Computed values

## AuCu3-type Pb3La
PET-OMat-S (machine-learned potential) results
bulk modulus K: 44 GPa